DFT results

## H-covered Si(001)-2×1, strained by +1.5% in its plane, reaction Ge2H6(g) + H* → GeH3* + GeH4(g) (exchange with a surface group; the molecule's Ge atom gives one of its own H atoms to the leaving group, and takes the surface's) at a surface Si atom, 2.44 nm² cell
transition-state theory on ωB97M-V//r²SCAN+rVV10 results
remark: not checked against measurements
log10(rate/s⁻¹) per free site from the gas at 1 Torr, 400 °C: -7.0
log10(rate/s⁻¹) per free site from the gas at 1 Torr, 600 °C: -4.6
log10(rate/s⁻¹) per free site from the gas at 1 Torr, 800 °C: -3.0
log10(rate/s⁻¹) per free site from the gas at 1 Torr, 1000 °C: -1.9
lg(k/s⁻¹), adsorbed state → TS, at 400 °C: 0.4
lg(k/s⁻¹), adsorbed state → TS, at 600 °C: 3.5

## Si0.5Ge0.5(100)-(2×1) with one F per dimer atom, etch step F2(g) → F (on a further Ge) + F (on a further Si), with the surface's Si-Ge and Ge-F parted (the first reaction of F2 near the Si-Si back bond of (*Si)SiF3; once the site has reacted with 2 F2), reactant-state bonds at one Si centre: r(Si–Si) = 2.34/2.36/2.38 Å, r(Si–Ge) = 2.40 Å, cell area = 1.22 nm²
transition-state theory on rev-vdW-DF2//r²SCAN+rVV10 results
remark: r2SCAN+rVV10 missed its lab check on barriers; another bond may react more easily; one random arrangement of the alloy; the saddle may be that of another motion
log10(rate/s⁻¹) per free site, from the gas at 1 Torr and 25 °C: 3.8
log10(rate/s⁻¹) per free site, from the gas at 1 Torr and 250 °C: 3.6
log10(rate/s⁻¹) per free site, from the gas at 1 Torr and 600 °C: 3.6
log10 of the rate coefficient in s⁻¹ for crossing the activation barrier from the adsorbed state, 25 °C: 11.6

## OH-terminated a-SiO2, 4.1 OH/nm², etch step (*O)3Si(OH) + HBr(g) → (*O)3SiBr + H2O(g) (HBr replacing OH), initial d(Si–O) = 1.59, 1.61, 1.64, 1.65 Å at one Si site, 1.45 nm² supercell
transition-state theory on HSE06-D3(BJ)//r²SCAN+rVV10 results
remark: r2SCAN+rVV10 missed its lab check on barriers; a lower path may exist; one patch of a glass that a learned potential made; one site of one small amorphous model; the surface is metastable, as it has a lower form
log10(rate/s⁻¹) per free site, from the gas at 1 Torr and 25 °C: -15.5
log10(rate/s⁻¹) per free site, from the gas at 1 Torr and 250 °C: -7.7
log10(rate/s⁻¹) per free site, from the gas at 1 Torr and 600 °C: -3.5
log10 of the rate coefficient in s⁻¹ for crossing the activation barrier from the adsorbed state, 25 °C: -12.8
log10 of the rate coefficient in s⁻¹ for crossing the activation barrier from the adsorbed state, 250 °C: -1.8
log10 of the rate coefficient in s⁻¹ for crossing the activation barrier from the adsorbed state, 600 °C: 4.2

## otherwise H-terminated Ge(001)-(2×1), reaction C2H2(g) → C2H2* (addition to dangling bonds; one C atom bonds to each site) at the two atoms of one dimer (bare Ge and bare Ge), 2.56 nm² supercell
transition-state theory on HSE06-D3(BJ)//r²SCAN+rVV10 results
remark: r2SCAN+rVV10 missed its lab check on barriers
log10(rate/s⁻¹) per free site from the gas at 1 Torr, 300 °C: 4.7
log10(rate/s⁻¹) per free site from the gas at 1 Torr, 400 °C: 4.4
log10(rate/s⁻¹) per free site from the gas at 1 Torr, 500 °C: 4.2
lg(k/s⁻¹), adsorbed state → TS, at 300 °C: 9.6
lg(k/s⁻¹), adsorbed state → TS, at 400 °C: 10.0
lg(k/s⁻¹), adsorbed state → TS, at 500 °C: 10.2

## β-Si3N4(0001) with 6.0 NH2 and 6.0 NH per nm², reaction N-SiH3* + N → N-SiH2* + NH (hydrogen abstraction by a radical; following N-H* + SiH3(NiPr2) → N-SiH3* + HNiPr2; the grafted Si is bonded to one NH of the surface), 1.50 nm² cell
transition-state theory on r²SCAN+rVV10 results
remark: not checked against measurements
log10(r/s⁻¹) per free site from the gas at 1 Torr and 100 °C: 2.7
log10(r/s⁻¹) per free site from the gas at 1 Torr and 200 °C: 3.2
log10(r/s⁻¹) per free site from the gas at 1 Torr and 300 °C: 3.5
log10(r/s⁻¹) per free site from the gas at 1 Torr and 400 °C: 3.7
log10(k_f/s⁻¹) at 100 °C starting from the adsorbed pre-reaction complex: 8.9